hybrid DFT (HSE06) run on hexagonal lanthana in P-3m1, Ge substituting for La paired with Si substituting for La, charge +1, spin 1/2, about C1 symmetry, nucleus: La with 7 O at 2.33 to 2.76 Å, 3.44 Å from the atom with the most spin, mean of 2 alike (remark: this charge is never the stable one) finished: Voronoi spin population of the atom = 0.002 electrons, f-orbital spin population in the atom's PAW sphere = 0.001 electrons
HSE06 on r2SCAN+rVV10 geometries run on 2H-MoTe2 (P63/mmc) substitutionally doped with tungsten to 5.4×10²⁰ cm⁻³ (4.17% of the molybdenum sites), neutral dopants periodically arranged in the layered bulk, cell fixed to the undoped r2SCAN+rVV10 one, spin-orbit interaction omitted (remark: not checked against measurements) finished: VBM energy of the doped crystal relative to the pristine VBM, after alignment at the host cores = -0.001 eV, band-unfolding weight of the VBM state = 100 %, percentage contribution of tungsten to the valence band maximum (VBM) = 2.2 %, dopant-induced CB edge shift (host-core reference) = 0.004 eV, CBM spectral weight = 100 %, W-projected weight of the conduction-band edge = 1.8 %
r2SCAN ΔSCF on HSE06 geometries run on HfO2 (monoclinic, (001) orientation) on SiO2 (amorphous), O atom (bonded to 2 Hf at 1.92 to 1.95 Å with an angle of 131°; 5.0 Å from the defect's centre; 0.2 Å into the monoclinic HfO2 from the interface) at interstitial H (charge -1; 1.5 Å into the amorphous SiO2 from the interface) in a stack (remark: atoms' shifts narrowly missed their lab check; one small model of the interface; atoms move off their sites) finished: EB(O 1s, with defect) − EB(O 1s, same atom without defect) = -1.81 eV
RPBE on rescaled r2SCAN geometries run on an extra F atom in amorphous Ti37Al27C36, in one cell, at the highest saddle of the easiest endless path, with nearby atoms Al 1.73, Ti 2.01, Al 2.54 Å away, without zero-point energy (remark: not checked against measurements; a cell of the glass isn't fully settled; the settled glass's own saddles weren't calculated, which makes the barrier unsure; for H in metallic glasses such barriers are mostly above the measured ones; a learned potential made the glass) finished: permeation activation energy EP per atom with respect to F2 gas = -2.03 eV
optB86b-vdW on r2SCAN geometries run on molybdenum mononitride in Pnma, Sc substituting for Mo, rich limits from the elemental reference phases or the onset of spontaneous vacancy formation, neglecting secondary compound phases (remark: not checked against measurements; the perfect host can distort, which makes this less sure) finished: Sc impurity formation energy in the Mo-rich limit, referenced to bulk Sc = -2.55 eV, Sc impurity formation energy in the N-rich limit, referenced to bulk Sc = -3.62 eV
LC-ωPBE-D3(BJ)/SMD//B3LYP-D4 run on aqueous oxidation of the Si-Si bond of Si(NH2)3-SiH3 (a cluster model of silicon-rich nitride) by peracetic acid, 3 extra explicit H2O, [etchant] = 1 M, multistep oxidation pathway (remark: this method missed its lab check) finished: relative Gibbs energy of the pre-reactive complex (25 °C, separated reactants as zero) = 12.5 kJ mol⁻¹, Gibbs energy of activation Δ‡G for TS1 measured from the isolated reactants (formation of the Si-O bond, 25 °C) = 33.5 kJ mol⁻¹, Gibbs energy of the addition intermediate at 25 °C measured from the isolated reactants = -18.9 kJ mol⁻¹, Gibbs energy of the second transition state relative to the separated reactants, 2 Si-O bonds form, Si-Si breaks and O-O breaks, 25 °C = 18.5 kJ mol⁻¹, Gibbs free energy of the product complex relative to the separated reactants at 25 °C = -601.8 kJ mol⁻¹
DFT (r2SCAN) run on TiAlN2 in I4_1/amd, Br diffusing interstitially, at the energy minimum Br displaces one N atom and sits on its lattice site (remark: not checked against measurements; the small cell strains the interstitial, raising its energy; the small cell strains the saddle, raising its energy; a lower path may have been missed) finished: 3D migration energy barrier Em without zero-point correction = 4.65 eV, 3D migration energy barrier Em with zero-point correction = 4.65 eV
r2SCAN+rVV10 run on HfO2:Se in the polar Pca21 orthorhombic phase, 3.12% anion-site substitution, mechanically free, Hf32O62Se2 cell, homogeneous polarization reversal along the pathway through the tetragonal polymorph (remark: this method missed its lab check; the tetragonal structure is distorted; real films switch at far lower fields) finished: forward-switching intrinsic Ec, from the steepest gradient of the energy–polarization path = 16.5 MV/cm, intrinsic coercive field from max. dE/dP along the path, backward switching = 25.0 MV/cm
r2SCAN with semicore states run on a-InGaO (In:Ga = 2:1), O atom (bonded to 2 In and 2 Ga at 1.87 to 2.47 Å), defect-free quenched configuration #3 (remark: such values missed their lab check; a learned potential made the glass; the sign means little, as η is near 1) finished: ¹⁷O quadrupolar coupling constant C_Q = 3.41 MHz
LAK on r2SCAN geometries run on a-GaZnO (Ga:Zn = 1:5), O atom (bonded to 1 Ga and 3 Zn at 1.83 to 2.14 Å), defect-free quenched configuration #3 (remark: such values missed their lab check; a learned potential made the glass) finished: ¹⁷O quadrupolar coupling constant C_Q = -2.35 MHz
LAK on r2SCAN geometries run on amorphous In-Ga-Zn oxide (In:Ga:Zn = 2:1:2), In atom (bonded to 5 O; to 6 O without the defect; 2.25 Å from the defect) at an O vacancy holding two H (charge +2; as one H on metal and a hydroxyl; the missing O was bonded to 3 In and 1 Zn; nearest metals Zn at 1.9 Å, In at 2.1 Å, In at 2.2 Å, Ga at 3.7 Å and In at 3.8 Å) (remark: such values missed their lab check, which had only other elements; a learned potential made the glass) finished: ¹¹⁵In NQCC (C_Q) = 191 MHz
optB88-vdW//rev-vdW-DF2 run on reaction MoF5(g) + 17/4 SiH4(g) → MoSi2(s) + 1/4 SiF4(g) + 2 SiF2(g) + 17/2 H2(g) (remark: this method missed its lab check, putting depositions too far uphill) finished: ΔE_elec of reaction = -4.07 eV, ΔG_rxn (200 °C, each gas at 1 bar) = -7.23 eV, ΔG_rxn (300 °C, each gas at 1 bar) = -7.82 eV, ΔG_rxn (400 °C, each gas at 1 bar) = -8.43 eV
hybrid DFT (HSE06) run on H_i defect in amorphous In-Sn-Zn oxide, cation ratio In:Sn:Zn = 3:1:2, independent structural model 2 with 145 atoms (remark: a learned potential made the glass; the activation energy is too high, to judge by measurements on In-Ga-Zn oxides) finished: percolation threshold energy for long-range hopping above the most stable site, charge state +1 = 1.04 eV
DD-RSH-CAM run on ScAl7N8 in Cm, Pb on Sc's site, an ordered alloy (remark: this method missed its lab check) finished: upper limit of the stable charge-state range = 1 e, q_min (lowest stable charge state) = -1 e
PBEsol on HSE06 geometries run on alpha-gallium(III) nitride, Be substituting for Ga paired with Mn substituting for Ga, charge -1, spin 2, about Cs symmetry, nucleus: Mn with 4 N at 1.92 to 2.04 Å, part of the defect and with the most spin (remark: not checked against measurements) finished: ⁵⁵Mn quadrupole coupling constant CQ = 65.3 MHz
DFT (r2SCAN) run on amorphous In-Zn oxide (In:Zn = 2:1), O atom (bonded to 4 In and 1 Zn; to 3 In and 1 Zn without the defect; 3.10 Å from the defect) at an O vacancy (charge 0; the missing O was bonded to 3 In and 1 Zn; nearest metals In at 1.6 Å, Zn at 1.8 Å, In at 2.0 Å, In at 2.9 Å and In at 3.7 Å) (remark: such values missed their lab check; a learned potential made the glass; includes a lasting rearrangement of the glass) finished: ¹⁷O quadrupolar coupling constant C_Q = 1.29 MHz, asymmetry parameter η of the electric field gradient tensor = 0.34